crystal, experiment, method, computed band gap E_g [eV]
B1 ZnO, "ZnO (wurtzite, P63mc): band gap 3.4 eV (300 K)", PBE+D3(BJ), 0.73